Simulation summary

[LAK on r2SCAN+rVV10 geometries] 2H-WSe2 (P63/mmc) substitutionally doped with ruthenium to 6.7×10²⁰ cm⁻³ (4.17% of the tungsten sites), layered bulk, q = 0 dopants in a periodic supercell, cell fixed at the host r2SCAN+rVV10 lattice, dopant site mm2, spin-orbit coupling not included (remark: not checked against measurements; another form is close in energy, and other methods may prefer it; one dopant per cell can't show mixed charge states): no. of free carriers per dopant (host conduction or valence band) = 0.00
[HSE06 on r2SCAN+rVV10 geometries] 2H-MoTe2 (P63/mmc) substitutionally doped with silicon to 5.4×10²⁰ cm⁻³ (2.08% of the tellurium sites), layered crystal in bulk form, neutral dopant superlattice, r2SCAN+rVV10 cell parameters of the undoped host, SOC excluded (remark: not checked against measurements; one dopant per cell can't show mixed charge states): no. of free carriers per dopant (host conduction or valence band) = 0.00
[TASK on r2SCAN geometries] sulfur-doped SnO2 (P42/mnm) with [S_O] = 5.7×10²⁰ cm⁻³ (1.04% of that sublattice), q = 0 dopants in a periodic supercell, undoped-host r2SCAN lattice parameters, site symmetry Cs, scalar-relativistic (remark: not checked against measurements; another form is close in energy, and other methods may prefer it): no. of free carriers per dopant (host conduction or valence band) = 0.00
[r2SCAN on r2SCAN+rVV10 geometries] 2H-WSe2 (P63/mmc) substitutionally doped with oxygen to 6.7×10²⁰ cm⁻³ (2.08% of the selenium sites), layered crystal in bulk form, neutral dopant superlattice, r2SCAN+rVV10 cell parameters of the undoped host, SOC excluded (remark: not checked against measurements): no. of free carriers per dopant (host conduction or valence band) = 0.00
[LAK on r2SCAN+rVV10 geometries] 2H-MoTe2 (P63/mmc) substitutionally doped with nitrogen to 2.6×10²⁰ cm⁻³ (1% of the tellurium sites), layered crystal in bulk form, neutral dopant superlattice, r2SCAN+rVV10 cell parameters of the undoped host, SOC excluded (remark: not checked against measurements; one dopant per cell can't show mixed charge states): no. of free carriers per dopant (host conduction or valence band) = 0.00
[LAK on r2SCAN geometries] 4H-SiC (P63mc) with Zn on 2.78% of the Si sites (1.3×10²¹ cm⁻³), periodic array of neutral dopants, site beside 4 C (hexagonal), at the undoped r2SCAN lattice, site symmetry 3m, no spin-orbit coupling (remark: not checked against measurements; another form is close in energy, and other methods may prefer it; one dopant per cell can't show mixed charge states): no. of free carriers per dopant (host conduction or valence band) = 0.00
[r2SCAN on r2SCAN+rVV10 geometries] substitutionally doped 2H-MoSe2 (P63/mmc, Te on Se, site fraction 6.25%, N_Te = 2.0×10²¹ cm⁻³), layered crystal in bulk form, neutral dopant superlattice, r2SCAN+rVV10 cell parameters of the undoped host, SOC excluded (remark: not checked against measurements): no. of free carriers per dopant (host conduction or valence band) = 0.00
[LAK on r2SCAN+rVV10 geometries] 2H-WS2 (P63/mmc) substitutionally doped with technetium to 7.7×10²⁰ cm⁻³ (4.17% of the tungsten sites), layered bulk, q = 0 dopants in a periodic supercell, cell fixed at the host r2SCAN+rVV10 lattice, dopant site mm2, spin-orbit coupling not included (remark: not checked against measurements; another form is close in energy, and other methods may prefer it; one dopant per cell can't show mixed charge states): no. of free carriers per dopant (host conduction or valence band) = 0.00
[TASK on r2SCAN geometries] α-Ga2O3 (R-3c) with W/(W+Ga) = 3.12% (1.3×10²¹ cm⁻³), dopants neutral and periodically arranged, cell fixed at undoped r2SCAN, Wyckoff site symmetry 3, no SOC (remark: not checked against measurements; one dopant per cell can't show mixed charge states): no. of free carriers per dopant (host conduction or valence band) = 0.00
[LAK on r2SCAN+rVV10 geometries] 2H-MoTe2 (P63/mmc) substitutionally doped with germanium to 5.4×10²⁰ cm⁻³ (2.08% of the tellurium sites), layered crystal in bulk form, neutral dopant superlattice, r2SCAN+rVV10 cell parameters of the undoped host, SOC excluded (remark: not checked against measurements; one dopant per cell can't show mixed charge states): no. of free carriers per dopant (host conduction or valence band) = 0.00
[r²SCAN] Sc-substituted GaN (P63mc, Ga-site dopant fraction 2.78%, dopant concentration 1.2×10²¹ cm⁻³), neutral dopants in a periodic supercell, undoped r2SCAN lattice parameters, without SOC (remark: not checked against measurements): no. of free carriers per dopant (host conduction or valence band) = 0.00
[LAK on r2SCAN geometries] 3C-SiC (F-43m) with S on 3.12% of the Si sites (1.5×10²¹ cm⁻³), periodic array of neutral dopants, at the undoped r2SCAN lattice, site symmetry 3m, no spin-orbit coupling (remark: not checked against measurements; one dopant per cell can't show mixed charge states): no. of free carriers per dopant (host conduction or valence band) = 0.00
[LAK on r2SCAN geometries] Y-substituted GaN (P63mc, Ga-site dopant fraction 6.25%, dopant concentration 2.7×10²¹ cm⁻³), neutral dopants in a periodic supercell, undoped r2SCAN lattice parameters, without SOC (remark: not checked against measurements): no. of free carriers per dopant (host conduction or valence band) = 0.00
[HSE06 on r2SCAN geometries] AlSb (F-43m) with Ge on 3.12% of the Al sites (5.4×10²⁰ cm⁻³), periodic array of neutral dopants, at the undoped r2SCAN+rVV10 lattice, no spin-orbit coupling (remark: not checked against measurements; one dopant per cell can't show mixed charge states): no. of free carriers per dopant (host conduction or valence band) = 0.00
[r²SCAN] InP (F-43m) with Sb on 6.25% of the P sites (1.2×10²¹ cm⁻³), periodic array of neutral dopants, at the undoped r2SCAN+rVV10 lattice, no spin-orbit coupling (remark: not checked against measurements): no. of free carriers per dopant (host conduction or valence band) = 0.00
[LAK on r2SCAN geometries] rutile-phase GeO2 (space group P42/mnm) with 2.08% of the Ge atoms replaced by Hf (7.5×10²⁰ cm⁻³), neutral dopants in a periodic supercell, undoped r2SCAN lattice parameters, without SOC (remark: not checked against measurements): no. of free carriers per dopant (host conduction or valence band) = 0.00
[LAK on r2SCAN+rVV10 geometries] 2H-WSe2 (P63/mmc) substitutionally doped with fluorine to 3.2×10²⁰ cm⁻³ (1% of the selenium sites), bulk vdW solid, neutral dopant array, undoped-host lattice parameters from r2SCAN+rVV10, site point group m, SOC off (remark: not checked against measurements; another form is close in energy, and other methods may prefer it; one dopant per cell can't show mixed charge states): no. of free carriers per dopant (host conduction or valence band) = 0.00
[r²SCAN] Si3Ge (P-4m2) with a substitutional Mn concentration of 7.5×10²⁰/cm³ (6.25% of Ge lattice sites), ordered alloy, periodically repeated neutral dopants, lattice constants fixed at the undoped r2SCAN values, no SOC (remark: not checked against measurements; one dopant per cell can't show mixed charge states): no. of free carriers per dopant (host conduction or valence band) = 0.00
[TASK on r2SCAN geometries] Ge-doped MgZnO2 (Pmc2₁) with 3.12% of the Zn sites replaced by Ge (6.6×10²⁰ cm⁻³), long-range-ordered alloy, q = 0 dopant with periodic images, r2SCAN lattice of the undoped host, site point group m, no SOC (remark: not checked against measurements; another form is close in energy, and other methods may prefer it; one dopant per cell can't show mixed charge states): no. of free carriers per dopant (host conduction or valence band) = 0.00
[LAK on r2SCAN geometries] In-doped GaP (F-43m, 7.7×10²⁰ cm⁻³, 3.12% of Ga sites substituted), neutral dopants in a periodic supercell, undoped r2SCAN lattice parameters, without SOC (remark: not checked against measurements): no. of free carriers per dopant (host conduction or valence band) = 0.00
[r²SCAN] Tl-doped InP (F-43m, 3.1×10²⁰ cm⁻³, 1.56% of In sites substituted), periodically arranged neutral impurities, cell dimensions from r2SCAN+rVV10 for the undoped crystal, no spin-orbit interaction (remark: not checked against measurements): no. of free carriers per dopant (host conduction or valence band) = 0.00
[HSE06 on r2SCAN geometries] GaAs (F-43m) with 6.25% of the As atoms replaced by P (1.4×10²¹ cm⁻³), neutral dopants in a periodic supercell, undoped r2SCAN lattice parameters, without SOC (remark: not checked against measurements): no. of free carriers per dopant (host conduction or valence band) = 0.00, computed undoped host band gap = 1.300 eV, computed doped-supercell band gap (filled to empty bands, sampled k-points) = 1.322 eV
[TASK on r2SCAN geometries] P-doped InSb (F-43m, 4.5×10²⁰ cm⁻³, 3.12% of Sb sites substituted), periodically arranged neutral impurities, cell dimensions from r2SCAN+rVV10 for the undoped crystal, no spin-orbit interaction (remark: not checked against measurements): no. of free carriers per dopant (host conduction or valence band) = 0.00
[TASK on r2SCAN geometries] anatase TiO2 (I41/amd) with Sn at 6.25% of the Ti positions and a dopant density of 1.8 × 10²¹ /cm³, neutral dopants in a periodic supercell, undoped r2SCAN lattice parameters, without SOC (remark: not checked against measurements): no. of free carriers per dopant (host conduction or valence band) = 0.00